{"compound": "aqueous-phase silicon–nitrogen bond scission by two HF in silicon nitride modeled as the Si(NH₂)₂(OH)-N(SiH₃)₂ cluster", "system": "extra explicit H2O: 3, etchant: 1 mol/L, preassociated, mechanism: associative", "method": "ωB97M-V/SMD//B3LYP-D4", "remark": "this method missed its lab check", "electronic energy ΔE of the product complex referenced to the free reactants [kJ/mol]": -226.0}